Computed values

HSE06 predicts that C6H4CoN4O2 (space group P212121) has a calculated minimum direct band gap of 3.80 eV. HSE06 gives NH4ScAs2O7 (space group P21/c) a calculated minimum direct band gap of 5.96 eV and a calculated band gap including spin-orbit coupling of 5.90 eV. r2SCAN+U gives Sr$_2$CuRh$_3$O$_8$ (space group Cm, no. 8) a calculated minimum direct band gap of 0.29 eV. HSE06 predicts that Ra2LuNbO6 (space group Fm-3m) has a calculated minimum direct band gap of 4.54 eV, a calculated band gap including spin-orbit coupling of 4.46 eV and a calculated spin-orbit-corrected direct band-gap energy of 4.52 eV. r2SCAN+rVV10 gives KBaNbS$_4$ (space group Pnma, no. 62) a calculated minimum direct band gap of 2.38 eV. r2SCAN gives NaTl$_3$Cu$_4$Te$_2$O$_{12}$ (space group C2/m, no. 12) a calculated minimum direct band gap of 1.27 eV and a calculated band gap including spin-orbit coupling of 1.22 eV. GW (G0W0@r2SCAN) predicts that Zn2Si2SbAs3 (space group C2) has a calculated minimum direct band gap of 1.50 eV, a QP renormalization factor Z$_{VBM}$ of 0.78, a QP renormalization factor Z$_{CBM}$ of 0.79, a calculated band gap including spin-orbit coupling of 1.41 eV and a calculated spin-orbit-corrected direct band-gap energy of 1.41 eV. r2SCAN+rVV10 gives C$_6$H$_{12}$Cl$_2$HgN$_4$O$_3$ (space group P$\bar{1}$, no. 2) a calculated minimum direct band gap of 3.34 eV and a calculated band gap including spin-orbit coupling of 3.31 eV.